Computed values

Within r²SCAN, an O-vacancy defect with NH added, near the a-HfO2/a-In2O3 heterointerface (at a depth of 6.5 Å in amorphous In2O3 from interface 1) (remark: one site in one model; a metastable level in HSE06; the glass itself may hold the carrier; the passivant doesn't stay bonded at the defect; the same calculation in HSE06 missed its lab check) is found to have a thermodynamic transition level ε(+2/+1) relative to the valence band maximum of amorphous In2O3 of 0.53 eV and a thermodynamic transition level ε(+1/0) relative to the valence band maximum of amorphous In2O3 of 0.63 eV.